Calculated properties

formula; space group; method; result
Al2Au8Ti; C2/m; r²SCAN; Fermi-level DOS including spin-orbit effects 0.33 per eV per atom
Pd6AuZn3; P21/m; r²SCAN; Fermi-level DOS including spin-orbit effects 0.29 per eV per atom
Pt4Ir2W; C2/m; r²SCAN; "Fermi-level DOS including spin-orbit effects 0.72 per eV per atom; cohesive energy E_c including the spin-orbit interaction 6.02 eV/atom"
LaAu4Zn2; I4/mmm; r²SCAN; Fermi-level DOS including spin-orbit effects 0.42 per eV per atom
AlCuHf; P-6m2; r²SCAN; "Fermi-level DOS including spin-orbit effects 0.47 per eV per atom; cohesive energy E_c including the spin-orbit interaction 4.89 eV/atom"
Au4Cu3; C2/m; r²SCAN; Fermi-level DOS including spin-orbit effects 0.29 per eV per atom
SnInCa4N2; Amm2; r²SCAN; Fermi-level DOS including spin-orbit effects 0.19 per eV per atom
CdBiSb; P1; r2SCAN+rVV10; Fermi-level DOS including spin-orbit effects 0.43 per eV per atom
AlHfSi; Cmcm; r²SCAN; "Fermi-level DOS including spin-orbit effects 0.43 per eV per atom; cohesive energy E_c including the spin-orbit interaction 5.27 eV/atom"
Hf3SiN; Cmcm; r²SCAN; "Fermi-level DOS including spin-orbit effects 0.39 per eV per atom; cohesive energy E_c including the spin-orbit interaction 6.75 eV/atom"
Y3Sb2S; Immm; r2SCAN+rVV10; Fermi-level DOS including spin-orbit effects 0.29 per eV per atom
CuNb2Te4; P3m1; r2SCAN+rVV10; Fermi-level DOS including spin-orbit effects 0.48 per eV per atom
WTa2Zr; P4/mmm; r²SCAN; "Fermi-level DOS including spin-orbit effects 1.22 per eV per atom; cohesive energy E_c including the spin-orbit interaction 6.99 eV/atom"
InAu2Mg3; P4/mmm; r²SCAN; Fermi-level DOS including spin-orbit effects 0.30 per eV per atom
TaTi5C3; C2/m; r²SCAN; "Fermi-level DOS including spin-orbit effects 0.53 per eV per atom; cohesive energy E_c including the spin-orbit interaction 6.68 eV/atom"
Mg4PtSi2; R-3m; r²SCAN; "Fermi-level DOS including spin-orbit effects 0.38 per eV per atom; cohesive energy E_c including the spin-orbit interaction 3.39 eV/atom"
PtCo5Mn6; Immm; r²SCAN; "Fermi-level DOS including spin-orbit effects 0.75 per eV per atom; cohesive energy E_c including the spin-orbit interaction 4.19 eV/atom"
ThCr2Si2-type Co2TlS2; -; r²SCAN; Fermi-level DOS including spin-orbit effects 0.39 per eV per atom
Pd2CoNiTe6; R3; r²SCAN; Fermi-level DOS including spin-orbit effects 0.53 per eV per atom
Bi5YLa3; P63/mcm; r2SCAN+rVV10; Fermi-level DOS including spin-orbit effects 0.34 per eV per atom
Ga2InAu3; P21/m; r²SCAN; Fermi-level DOS including spin-orbit effects 0.31 per eV per atom
YLa2Sb3; C2/m; r2SCAN+rVV10; Fermi-level DOS including spin-orbit effects 0.11 per eV per atom
Mg2Sb; I4/mmm; r²SCAN; Fermi-level DOS including spin-orbit effects 0.20 per eV per atom
Bi2Ca; Cmcm; r2SCAN+rVV10; Fermi-level DOS including spin-orbit effects 0.31 per eV per atom
RuTaTi4; C2/m; r²SCAN; "Fermi-level DOS including spin-orbit effects 1.10 per eV per atom; cohesive energy E_c including the spin-orbit interaction 5.63 eV/atom"
Al3AuZr3Si2; P-62m; r²SCAN; Fermi-level DOS including spin-orbit effects 0.56 per eV per atom
ScTiAu4Ga2; P4/mmm; r²SCAN; Fermi-level DOS including spin-orbit effects 0.31 per eV per atom
Ca2Au3Ga5; Ibam; r²SCAN; Fermi-level DOS including spin-orbit effects 0.38 per eV per atom
Ba4Pt2Ga3; C2/m; r²SCAN; Fermi-level DOS including spin-orbit effects 0.56 per eV per atom
PaY3K4Te8; R-3m; r2SCAN+rVV10; Fermi-level DOS including spin-orbit effects 0.40 per eV per atom
Ti3SnN; Cmcm; r²SCAN; Fermi-level DOS including spin-orbit effects 0.62 per eV per atom
Y6ZnSb2; P-62m; r2SCAN+rVV10; Fermi-level DOS including spin-orbit effects 0.40 per eV per atom